(110)-oriented Mn₂GaGe surface in I4mm, #107, 7.7 Å thick by HSE03 (remark: doubtful: it includes the strain energy of another functional's geometry) => surface energy γ 0.97 J/m²
(11-20)-oriented CdBiSb surface in P3m1, #156, 10.6 Å thick by r²SCAN (remark: doubtful: it includes the strain energy of another functional's geometry) => surface energy γ 0.32 J/m²
SrRuNiSi2 in I-4m2, (100) surface, 6.0 Å film by HSE (remark: doubtful: it includes the strain energy of another functional's geometry) => surface energy γ 1.54 J/m²
(010)-oriented InAlSe₂ surface in C2/c, #15, 12.1 Å thick by r²SCAN => surface energy γ 0.23 J/m²
(10-10)-oriented NiAs-type NbS surface, 11.3 Å thick by HSE12s (remark: doubtful: it includes the strain energy of another functional's geometry) => surface energy γ 0.84 J/m²
La2CoPtGe4 in Amm2, (110) surface, 7.6 Å film by PET-OMat-S (machine-learned potential) => surface energy γ 1.06 J/m²
(110)-oriented TaWCr₂ surface in Fm-3m, #225, 6.4 Å thick by rev-vdW-DF2 (remark: doubtful: it includes the strain energy of another functional's geometry) => surface energy γ 3.45 J/m²
V5GaGe2 in I4/mcm, (101) surface, 10.6 Å film by HSE (remark: doubtful: it includes the strain energy of another functional's geometry) => surface energy γ 2.05 J/m²
(001)-oriented Sr₂TcO₄ surface in I4/mmm, #139, 12.8 Å thick by r²SCAN+rVV10 (remark: doubtful: it includes the strain energy of another functional's geometry) => surface energy γ 0.98 J/m²
(100)-oriented RbLiCl₂ surface in P4/nmm, #129, 7.1 Å thick by GGA-PBEsol => surface energy γ 0.21 J/m²
(010)-oriented MgCd₂STe₂ surface in Cm, #8, 4.4 Å thick by r²SCAN+D3(BJ)-ATM => surface energy γ 0.37 J/m²
Au2GaSn2 in Cmc21, (010) surface, 13.0 Å film by HSE (remark: doubtful: it includes the strain energy of another functional's geometry) => surface energy γ 0.59 J/m²